With hybrid DFT (HSE06), we obtain for a Cu dopant on a Hf site (CuHf) in baddeleyite-type hafnium dioxide (charge +1, spin 1, about C1 symmetry, nucleus: Hf with 7 O at 2.06 to 2.17 Å, 4.44 Å from the atom with the most spin) (remark: a lower, rearranged state exists; the ground state is unsure) a spin-up minus spin-down electron count in the atom's Voronoi cell of -0.017 electrons, a spin-up minus spin-down s occupation in the atom's PAW sphere of -0.001 electrons, a spin-up minus spin-down p occupation in the atom's PAW sphere of -0.001 electrons and a d contribution to the site's PAW-sphere spin magnetisation of -0.017 electrons.